DFT results

compound & case & theory & remark & result \\
\hline
anatase TiO$_{2}$ co-doped with 4 Mg and 8 Ta on Ti sites per 12 formula units & most stable of the configurations tested, unstressed P$\bar{1}$ structure, axes as in ideal anatase with a ≤ b, single-domain constant-strain values at 0 K & r²SCAN+rVV10 with PBEsol's Born charges and ε∞ & this method missed its lab check & permittivity between fields of ±1 MV/cm (along b) 23.0; polarization induced by 1 MV/cm (along b) 1.95 μC/cm²; energy density stored at 1 MV/cm (along b) 0.97 J/cm³ \\
perovskite SrTiO3 with 2 In for Ti and 1 O vacancy in 4 formula units & lowest arrangement found, stress-free, space group Cm, pseudocubic axes a ≤ b ≤ c, single domain at 0 K and fixed strain & PBEsol & the same calculation in r2SCAN+rVV10 missed its lab check; omits the quantum motion that keeps real SrTiO3 non-polar & permittivity between fields of ±1 MV/cm (along a) 40.0; polarization induced by 1 MV/cm (along a) 3.45 μC/cm²; energy density stored at 1 MV/cm (along a) 1.65 J/cm³ \\
anatase cell of 24 TiO$_{2}$ units in which scandium replaces 2 of the titanium atoms and 1 oxygen atom is missing & lowest arrangement found, stress-free, space group Pmm2, the ideal anatase cell's axes a ≤ b, single domain at 0 K and fixed strain & PBEsol & the same calculation in r2SCAN+rVV10 missed its lab check & permittivity between fields of ±1 MV/cm (along a) 64.5; polarization induced by 1 MV/cm (along a) 5.62 μC/cm²; energy density stored at 1 MV/cm (along a) 2.73 J/cm³ \\
perovskite-type SrTiO$_{3}$ in which sodium replaces 1 of the strontium atoms and fluorine replaces 1 of the oxygen atoms in 8 formula units & lowest-energy config. found, zero-stress cell, s.g. Cm, pc axes a ≤ b ≤ c, monodomain, const. strain, 0 K & PBEsol & the same calculation in r2SCAN+rVV10 missed its lab check; seems to include a switch that may be irreversible; the cell is polar, so this may be a frozen ferroelectric's response; omits the quantum motion that keeps real SrTiO3 non-polar & permittivity between fields of ±1 MV/cm (along c) 200; polarization induced by 1 MV/cm (along c, in the stiffer sense) 7.85 μC/cm²; energy density stored at 1 MV/cm (along c, in the stiffer sense) 3.41 J/cm³; polarization induced by 1 MV/cm (along c, in the softer sense) 27.32 μC/cm²; energy density stored at 1 MV/cm (along c, in the softer sense) 4.27 J/cm³ \\
anatase TiO$_{2}$ co-doped with 1 Be and 2 Ta on Ti sites per 8 formula units & most stable configuration found, cell and ions fully relaxed, P1 symmetry, ideal anatase axes (a ≤ b), single-domain response at fixed strain, T = 0 K & PBEsol & the same calculation in r2SCAN+rVV10 missed its lab check; the cell is polar, so this may be a frozen ferroelectric's response & permittivity between fields of ±1 MV/cm (along b) 54.3; polarization induced by 1 MV/cm (along b, in the stiffer sense) 4.56 μC/cm²; energy density stored at 1 MV/cm (along b, in the stiffer sense) 2.25 J/cm³; polarization induced by 1 MV/cm (along b, in the softer sense) 4.87 μC/cm²; energy density stored at 1 MV/cm (along b, in the softer sense) 2.43 J/cm³ \\
(Al + Ta)-doped rutile TiO$_{2}$ (8-f.u. cell, Ti sites substituted with 1 Al and 1 Ta) & (101) film with in-plane lattice fixed to MoO$_{2}$, most favorable arrangement found, P1 symmetry, in the ideal rutile frame, one domain, fixed-cell response at 0 K & LDA & the same calculation in r2SCAN+rVV10 missed its lab check; for one orientation of the dopants; undoped rutile TiO2 comes out much too soft & permittivity between fields of ±1 MV/cm (normal to the film) 92.6; polarization induced by 1 MV/cm (normal to the film, in the stiffer sense) 7.88 μC/cm²; energy density stored at 1 MV/cm (normal to the film, in the stiffer sense) 3.84 J/cm³ \\
B-doped rutile TiO$_{2}$ with 2 B replacing Ti and 1 O vacancy per 8 formula units & lowest-energy arrangement identified, unstressed, P1, a ≤ b in the ideal rutile setting, single-domain constant-strain response at 0 K & PBEsol & the same calculation in r2SCAN+rVV10 missed its lab check; the rutile cell is probably only metastable; the cell is polar, so this may be a frozen ferroelectric's response; undoped rutile TiO2 comes out much too soft & permittivity between fields of ±1 MV/cm (along c) 41.9; polarization induced by 1 MV/cm (along c, in the stiffer sense) 3.58 μC/cm²; energy density stored at 1 MV/cm (along c, in the stiffer sense) 1.76 J/cm³; polarization induced by 1 MV/cm (along c, in the softer sense) 3.67 μC/cm²; energy density stored at 1 MV/cm (along c, in the softer sense) 1.83 J/cm³ \\
perovskite (SrTiO$_{3}$)_8 cell with 1 H inserted interstitially and Sc occupying 1 of the Ti positions & lowest-energy configuration found, zero stress, space group P1, pseudocubic axes a ≤ b ≤ c, single-domain response at 0 K and constant strain & LDA & the same calculation in r2SCAN+rVV10 missed its lab check; the cell is polar, so this may be a frozen ferroelectric's response; omits the quantum motion that keeps real SrTiO3 non-polar & permittivity between fields of ±1 MV/cm (along b) 124; polarization induced by 1 MV/cm (along b, in the stiffer sense) 9.96 μC/cm²; energy density stored at 1 MV/cm (along b, in the stiffer sense) 3.97 J/cm³; polarization induced by 1 MV/cm (along b, in the softer sense) 11.84 μC/cm²; energy density stored at 1 MV/cm (along b, in the softer sense) 4.52 J/cm³ \\
anatase TiO2 with 1 La for Ti and 1 interstitial H in 16 formula units & lowest arrangement found, stress-free, space group Pm, the ideal anatase cell's axes a ≤ b, single domain at 0 K and fixed strain & LDA & the same calculation in r2SCAN+rVV10 missed its lab check & permittivity between fields of ±1 MV/cm (along b) 46.2; polarization induced by 1 MV/cm (along b) 4.00 μC/cm²; energy density stored at 1 MV/cm (along b) 1.99 J/cm³ \\
rutile TiO$_{2}$/SiO$_{2}$ (100) superlattice & 1/3 periodicity in cation planes, lattice fixed at its zero-stress parameters, space group P2/m, directions as in ideal rutile, single domain at T = 0 K & r²SCAN+rVV10 with PBEsol's Born charges and ε∞ & this method missed its lab check; undoped rutile TiO2 comes out much too soft & permittivity between fields of ±1 MV/cm (normal to the layers) 15.8; polarization induced by 1 MV/cm (normal to the layers) 1.31 μC/cm²; energy density stored at 1 MV/cm (normal to the layers) 0.65 J/cm³ \\
Sr-doped rutile TiO$_{2}$ with 1 Sr replacing Ti and 2 interstitial H per 16 formula units & lowest-energy arrangement identified, unstressed, P1, a ≤ b in the ideal rutile setting, single-domain constant-strain response at 0 K & r²SCAN+rVV10 with PBEsol's Born charges and ε∞ & this method missed its lab check; the rutile cell can't hold a distortion that may lower it; undoped rutile TiO2 comes out much too soft & permittivity between fields of ±1 MV/cm (along c) 144; polarization induced by 1 MV/cm (along c, in the stiffer sense) 12.02 μC/cm²; energy density stored at 1 MV/cm (along c, in the stiffer sense) 5.77 J/cm³; polarization induced by 1 MV/cm (along c, in the softer sense) 13.22 μC/cm²; energy density stored at 1 MV/cm (along c, in the softer sense) 6.56 J/cm³ \\
Sr-site-substituted SrTiO$_{3}$ in the perovskite structure (3 Ba per 4 f.u.) & lowest arrangement found, (001) film clamped to the lattice of SrRuO3, space group P4mm, pseudocubic axes a ≤ b, single domain at 0 K and fixed strain & LDA & the same calculation in r2SCAN+rVV10 missed its lab check; for one orientation of the dopants; the cell is polar, so this may be a frozen ferroelectric's response; omits the quantum motion that keeps real SrTiO3 non-polar & permittivity between fields of ±1 MV/cm (normal to the film) 37.3; polarization induced by 1 MV/cm (normal to the film, in the stiffer sense) 2.98 μC/cm²; energy density stored at 1 MV/cm (normal to the film, in the stiffer sense) 1.45 J/cm³ \\
(111) SrTiO$_{3}$/LaScO$_{3}$ perovskite SL & 1 and 1 cation planes in turn, stress-free, space group Pc, pseudocubic axes a ≤ b ≤ c, single domain at 0 K and fixed strain & LDA & the same calculation in r2SCAN+rVV10 missed its lab check; the cell is polar, so this may be a frozen ferroelectric's response; omits the quantum motion that keeps real SrTiO3 non-polar & permittivity between fields of ±1 MV/cm (normal to the layers) 41.0; polarization induced by 1 MV/cm (normal to the layers, in the stiffer sense) 3.53 μC/cm²; energy density stored at 1 MV/cm (normal to the layers, in the stiffer sense) 1.75 J/cm³; polarization induced by 1 MV/cm (normal to the layers, in the softer sense) 3.56 μC/cm²; energy density stored at 1 MV/cm (normal to the layers, in the softer sense) 1.77 J/cm³ \\
Al-doped rutile TiO$_{2}$ with 2 Al replacing Ti and 1 O vacancy per 8 formula units & film orientation: (001), biaxial strain: -2%, space group: Cm, configuration: lowest in energy found, axes: ideal rutile with a ≤ b, conditions: single domain, 0 K, fixed strain & r²SCAN+rVV10 with PBEsol's Born charges and ε∞ & this method missed its lab check; undoped rutile TiO2 comes out much too soft & permittivity between fields of ±1 MV/cm (normal to the film) 62.0; polarization induced by 1 MV/cm (normal to the film, in the stiffer sense) 5.18 μC/cm²; energy density stored at 1 MV/cm (normal to the film, in the stiffer sense) 2.52 J/cm³ \\
rutile TiO$_{2}$/ZrO$_{2}$ (001) superlattice & 1 and 3 cation planes in turn, stress-free, space group Cmmm, the ideal rutile cell's axes a ≤ b, single domain at 0 K and fixed strain & LDA & the same calculation in r2SCAN+rVV10 missed its lab check; undoped rutile TiO2 comes out much too soft & permittivity between fields of ±1 MV/cm (normal to the layers) 67.7; polarization induced by 1 MV/cm (normal to the layers) 5.90 μC/cm²; energy density stored at 1 MV/cm (normal to the layers) 2.88 J/cm³ \\
rutile-type TiO$_{2}$ & (110) film clamped to the lattice of RuO2, space group Cmm2, the ideal rutile cell's axes a ≤ b, single domain at 0 K and fixed strain & LDA & the same calculation in r2SCAN+rVV10 missed its lab check; the cell is polar, so this may be a frozen ferroelectric's response; undoped rutile TiO2 comes out much too soft & permittivity between fields of ±1 MV/cm (normal to the film) 162; polarization induced by 1 MV/cm (normal to the film) 14.25 μC/cm²; energy density stored at 1 MV/cm (normal to the film) 7.09 J/cm³ \\